CCSD(T)//ωB97X-D3(BJ) run on loss of Cl⁻ from TeCl(NH2) on gas-phase electron attachment to leave neutral Te(NH2) (remark: not checked against measurements) finished: Eth (thermochemical, 0 K) = -0.78 eV
PBE0-D3(BJ)//ωB97X-D3(BJ) run on loss of Cl⁻ from MoClBr4 on gas-phase electron attachment to leave neutral MoBr4 (remark: not checked against measurements) finished: Eth (thermochemical, 0 K) = -1.68 eV
B2GP-PLYP-D3(BJ)//ωB97X-D3(BJ) run on gas-phase dissociative ionization e⁻ + ZnEt(NHMe) → Zn(NHMe) + C2H5⁺ + 2 e⁻ (remark: not checked against measurements) finished: Eth (thermochemical, 0 K) = 11.00 eV
PBE0-D3(BJ)//ωB97X-D3(BJ) run on gas-phase dissociative electron attachment e⁻ + SbH2(OiPr) → SbH(OiPr) + H⁻ (remark: not checked against measurements) finished: Eth (thermochemical, 0 K) = 2.03 eV
ωB97M-V//ωB97X-D3(BJ) run on gas-phase ion-pair formation e⁻ + AsMe2Ph → AsMePh⁺ + CH3⁻ + e⁻ (remark: not checked against measurements) finished: Eth (thermochemical, 0 K) = 9.80 eV
PBE0-D3(BJ)//ωB97X-D3(BJ) run on the gas-phase dissociative electron attachment e⁻ + GaCl(NH2)2 → GaCl(NH2) + NH2⁻ (remark: not checked against measurements) finished: Eth (thermochemical, 0 K) = 3.09 eV
ωB97M-V//ωB97X-D3(BJ) run on reaction C2Cl4(g) + e⁻ → CCl2CCl⁺(g) + Cl⁻(g) + e⁻, parent molecule: tetrachloroethylene (remark: not checked against measurements) finished: Eth (thermochemical, 0 K) = 8.95 eV
ωB97M-V//ωB97X-D3(BJ) run on gas-phase dissociative ionization e⁻ + WEtF5 → WEtF4 + F⁺ + 2 e⁻ (remark: not checked against measurements) finished: Eth (thermochemical, 0 K) = 21.59 eV